formula; symmetry; functional; remark; net spin moment [Bohr magnetons per atom]
orthorhombic PdPtAg; Imm2; r2SCAN meta-GGA; -; 0.00
tetragonal CdIn2S4; I-4; HSE06+D3; -; 0.00
tetragonal Ho2NiTe2; P-4m2; r2SCAN meta-GGA; 4f moments left out; 0.00
tetragonal YTa5Ru4; P4/mmm; r2SCAN meta-GGA; the magnetic order is undecided; 0.10
Ba2ZnO2Cl2; I4/mmm; r2SCAN meta-GGA; -; 0.00
orthorhombic PtBeSi; Pnma; r2SCAN meta-GGA; -; 0.00
PTeI; P63mc; vdW-DF3-opt2; -; 0.00
hexagonal CsPd3Hg5; P6/mmm; r2SCAN meta-GGA; -; 0.00
defect chalcopyrite HgAl2Se4; I-4; HSE06+D3; -; 0.00
Tl3SbTeSe2; P212121; HSE06+D3; -; 0.00
cubic ThSe; Fm-3m; r2SCAN meta-GGA; -; 0.00
tetragonal BaScSb; I4/mmm; r²SCAN+rVV10; -; 0.30
tetragonal ZrGa2; I4/mmm; r2SCAN meta-GGA; -; 0.00
orthorhombic Ba3LaBi2; Cmcm; DFT (PBE); -; 0.00
BaPdAu; P63/mmc; r²SCAN+rVV10; -; 0.00
ScGeSbO6; P312; r2SCAN meta-GGA; -; 0.00